First-principles data

With PBEsol, we obtain for Si: silicon with 1 B and 1 P added, and 4 Si removed, structure 2d03fe an energy from the start of 0.56 eV.